Calculated properties

We ran BEEF-vdW on La2PtGe3 in Pmm2 and found that its electronic DOS in a window of about ±0.4 eV centered on the Fermi energy is 0.489 states/eV per atom.
When S replacing O (S_O) (next to 2 Ir and 1 Mg) in orthorhombic IrMgO4 in No. 30 (1/16 substitution) is calculated with GAM (remark: doubtful: it includes the strain energy of another functional's geometry), the substitution energy is 1.47 eV.